* [Mn(C2O4)2(H2O)2]²⁻ dianion in the aqueous phase, octahedral, sextet, ligand bound by 4 carboxyl O; ligand, in any protonation state: oxalate: ωB97M-V/SMD//B3LYP-D4 with 12 explicit outer waters combined IAO charge of all outer-sphere H2O molecules -0.44 e
* aqueous [ScCl(H2O)5]²⁺ ion, octahedral, singlet: ωB97M-V/SMD//B3LYP-D4 with 12 explicit outer waters combined IAO charge of all outer-sphere H2O molecules 0.76 e
* [Ta(C4H3O6)(OH)4]²⁻ dianion in the aqueous phase, octahedral, singlet, ligand bound by 1 alcohol O and 1 carboxyl O, protonated at alcohol O; ligand, in any protonation state: L-tartrate: ωB97M-V/SMD//B3LYP-D4 with 12 explicit outer waters combined IAO charge of all outer-sphere H2O molecules -0.44 e
* aqueous [WOF5]²⁻, octahedral, doublet: ωB97M-V/SMD//B3LYP-D4 with 12 explicit outer waters combined IAO charge of all outer-sphere H2O molecules -0.36 e